Computed values

Tin on an arsenic site at an antiphase domain boundary lying on (110) in gallium monoarsenide (GaAs) in F-43m (after in-plane rigid-body translation from the ideal configuration, in the -1 charge state) was studied in PBEsol on rescaled r2SCAN geometries (VASP) (remark: not checked against measurements; the reference site may not be converged), where its E_seg at the site nearest the fault plane, negative for binding equals -0.458 eV.
Within PBEsol on rescaled r2SCAN geometries (VASP), Zn on In's site at the intrinsic stacking fault on (111) in InSb in F-43m (charge -1) (remark: not checked against measurements; uncertain by about 0.005 eV from the potential step across the fault) is found to have a dopant segregation energy at the site closest to the fault plane, taken from the side of the polar fault with the lower dopant energy, negative values meaning segregation is favored of 0.040 eV and a dopant segregation energy at the most favorable site near the fault, taken from the side of the polar fault with the lower dopant energy, negative values meaning segregation is favored of 0.015 eV.
Bromine on a sulfur site at an I2-type (0001) stacking fault in cadmium monosulfide (CdS) in P6₃mc (net charge +1 e) was studied in r2SCAN (remark: not checked against measurements), where its dopant segregation energy at the site closest to the fault plane, taken from the side of the polar fault with the lower dopant energy, negative values meaning segregation is favored equals 0.022 eV and its dopant segregation energy at the most favorable site near the fault, taken from the side of the polar fault with the lower dopant energy, negative values meaning segregation is favored equals 0.002 eV.
Within PBEsol on r2SCAN geometries, germanium on an arsenic site at an antiphase domain boundary lying on (110) in aluminium arsenide (AlAs) in F-43m (after in-plane rigid-body translation from the ideal configuration, in the -1 charge state) (remark: not checked against measurements; the reference site may not be converged) is found to have an E_seg at the site nearest the fault plane, negative for binding of -0.453 eV.
Au_Cu at the (111) intrinsic stacking fault in copper (Cu) in Fm-3m was studied in PBEsol on r2SCAN geometries (remark: not checked against measurements), where its E_seg at the site nearest the fault plane, negative for binding equals -0.013 eV.
Within r2SCAN, Sn_N at the (10-10) IDB* inversion domain boundary in indium mononitride (InN) in P6₃mc (net charge -1 e) (remark: not checked against measurements) is found to have an E_seg at the site nearest the fault plane, negative for binding of 0.129 eV and a minimum segregation energy among sites near the fault, negative if attractive of -0.008 eV.
a substitutional Ga impurity at a lattice site 3.0 Å beneath the (100) surface of Mo was studied in r2SCAN+rVV10 on rescaled rev-vdW-DF2 geometries (remark: the same calculation in rev-vdW-DF2 missed its lab check on pure metals; reference state: run without spin, though it may be magnetic), where its solute segregation energy (zero at the corresponding site 4.6 Å deep, negative where this site is more stable) equals -0.47 eV.
Sn on Ga's site at the intrinsic stacking fault on (111) in GaN in F-43m (charge +1) was studied in HSE06 on r2SCAN geometries (remark: not checked against measurements), where its dopant segregation energy at the site closest to the fault plane, taken from the side of the polar fault with the lower dopant energy, negative values meaning segregation is favored equals 0.076 eV and its dopant segregation energy at the most favorable site near the fault, taken from the side of the polar fault with the lower dopant energy, negative values meaning segregation is favored equals -0.010 eV.
Within RPBE on r2SCAN geometries, magnesium on a ruthenium site at an antiphase domain boundary lying on (110) in ruthenium monoaluminide (RuAl) in Pm-3m (R = 1/2[1-11], after in-plane sliding away from the ideal structure) (remark: not checked against measurements) is found to have an E_seg at the site nearest the fault plane, negative for binding of 0.179 eV and a minimum segregation energy among sites near the fault, negative if attractive of -0.005 eV.
Within RPBE on r2SCAN geometries, H interstitial at the (111) coherent twin boundary in elemental ruthenium (Ru) in Fm-3m (remark: not checked against measurements) is found to have a defect–fault interaction energy at the energetically preferred fault site, negative if attractive of 0.154 eV and a minimum segregation energy among sites near the fault, negative if attractive of 0.015 eV.
Se substituting for P at the (111) coherent twin boundary in boron monophosphide (BP) in F-43m (rotation-type twin, total supercell charge +1) was studied in PBEsol on rescaled r2SCAN geometries (VASP) (remark: not checked against measurements; uncertain by about 0.005 eV from the potential step across the fault), where its dopant segregation energy at the site closest to the fault plane, taken from the side of the polar fault with the lower dopant energy, negative values meaning segregation is favored equals 0.013 eV and its dopant segregation energy at the most favorable site near the fault, taken from the side of the polar fault with the lower dopant energy, negative values meaning segregation is favored equals -0.004 eV.
Within RPBE on r2SCAN geometries, Mo on Rh's site at the intrinsic stacking fault on (111) in Rh in Fm-3m (remark: not checked against measurements) is found to have an E_seg at the site nearest the fault plane, negative for binding of -0.145 eV.
Mg_Zn at the (111) intrinsic stacking fault in zinc telluride (ZnTe) in F-43m (net charge 0 e) was studied in HSE06 on r2SCAN geometries (remark: not checked against measurements), where its E_seg at the site nearest the fault plane, negative for binding equals -0.023 eV.
Within PBEsol on r2SCAN geometries, fluorine on the silicon sublattice at the (110) stacking fault in tungsten silicide (WSi₂) in I4/mmm (1/4[1-11] translation across the fault plane) (remark: not checked against measurements; a lower structure may be missing) is found to have an E_seg at the site nearest the fault plane, negative for binding of -0.283 eV.
Within HSE06 on r2SCAN geometries, Te substituting for Ge at the (111) coherent twin boundary in germanium (Ge) in Fd-3m (net charge 0 e) (remark: not checked against measurements; the reference site may not be converged; the charge may not stay on the guest; a lower structure may be missing) is found to have an E_seg at the site nearest the fault plane, negative for binding of -0.113 eV and a minimum segregation energy among sites near the fault, negative if attractive of -0.417 eV.
Cu in place of one Si atom 2.1 Å below the Sc-terminated ScSi(010) surface (axes c < a < b) was studied in RPBE on rescaled rev-vdW-DF2 geometries (remark: the same calculation in rev-vdW-DF2 missed its lab check on pure metals; run without spin, though it may be magnetic; reference state: run without spin, though it may be magnetic), where its solute segregation energy (zero at the corresponding site 5.4 Å deep, negative where this site is more stable) equals -0.16 eV.